Simulation summary

At the binary-encounter-Bethe (BEB) theory on G0W0 levels//ωB97X-D3(BJ) level, gaseous TeMe(OSiMe3) (name: methyl(trimethylsiloxo)tellurium) (remark: this method missed its lab check) shows a σ_max (total electron-impact ionization) of 23.4 Å².
At the r²SCAN+rVV10//rev-vdW-DF2 level, the elementary step AlHCl* → AlH* + Cl* at the Al/Ru-terminated (110) surface of RuAl (remark: this method puts whole depositions too far uphill; the slab's lower magnetic state isn't used) shows a reaction energy with each species adsorbed separately of 0.70 eV.
According to DD-PBE0 on HSE06 geometries, a substitutional platinum impurity next to a substitutional gallium impurity in c-elemental silicon (charge 0, spin 1/2, about Cs symmetry, nucleus: Si with 1 Pt at 2.33 Å and 3 Si at 2.35 to 2.39 Å, 2.33 Å from the atom with the most spin, mean of 2 alike) (remark: the isotropic part lacks core polarization) has a ²⁹Si isotropic hf coupling (Axx + Ayy + Azz)/3 of -18.1 MHz and a ²⁹Si dipolar hyperfine coupling T (A∥ = a_iso + 2T) of -5.94 MHz.
According to HSE06 on r²SCAN geometries, an O atom (bonded to 2 Ga and 1 Zn; 2.11 Å from the defect) at an O vacancy (charge +2; the missing O was bonded to 1 Ga and 3 Zn; nearest metals Ga at 2.1 Å, Zn at 2.7 Å, Zn at 2.8 Å, Zn at 2.9 Å and Ga at 3.2 Å) in amorphous Ga-Zn-O with Ga:Zn = 1:1 (remark: such values missed their lab check; a learned potential made the glass; includes a lasting rearrangement of the glass) has a ¹⁷O quadrupole coupling C_Q (eQV_zz/h) of 4.72 MHz.
According to PBEsol (partly with r²SCAN force constants) + T-matrix, gold replacing zinc in wurtzite zinc monoxide (q = -1, Au displaced from the lattice site after relaxation) (remark: not checked against measurements; the defect's scattering is probably a little low; a charged defect's resonance can depend on the cell's size) has a lowest resonant phonon-scattering frequency, sharp or broad, from the scattering phase shifts of 1.5 THz.
At the LAK on r²SCAN geometries level, an O atom (bonded to 1 In, 1 Ga and 1 Zn; to 2 In and 1 Ga without the defect; 2.50 Å from the defect) at interstitial H (charge -1; as a hydroxyl; nearest metals Zn at 2.3 Å, Zn at 2.4 Å, In at 2.4 Å, Zn at 2.5 Å and Ga at 3.3 Å) in amorphous mixed oxide of indium, gallium and zinc in the atomic proportions 2:1:2 (remark: such values missed their lab check; a learned potential made the glass; it may ionize in a larger cell; metals trap two of the electrons, and in HSE06 such forms are almost never as stable as charge +1) shows a ¹⁷O quadrupole coupling C_Q (eQV_zz/h) of 4.18 MHz.
At the binary-encounter-Bethe (BEB) theory on G0W0 levels//ωB97X-D3(BJ) level, gaseous SeMe (name: methylselenium) (remark: not checked against measurements) shows a peak position of the electron-impact ionization cross section of 61 eV.
According to r2SCAN, C on B's site next to C on N's site in h-BN (P63/mmc) (at the measured lattice, charge 0, atom: C with 1 C at 1.37 Å and 2 N at 1.41 Å, part of the defect) has a ground-state Bader charge of C of 0.69 e.